Calculated properties

CoMn(110) in Pm-3m, cubic, 9.9 Å thick film / PBEsol / surface energy 2.8 J m-2
Ag3Pt(111) in Pm-3m, cubic, 4.6 Å thick film / PBEsol / surface energy 1.3 J m-2
CoFe in Cmmm, (010) surface, 4.0 Å film / RPBE (remark: doubtful: it includes the strain energy of another functional's geometry) / surface energy 2.2 J m-2
alpha-disodium disulfide(10-10), 4.4 Å thick film / PBE / surface energy 0.4 J m-2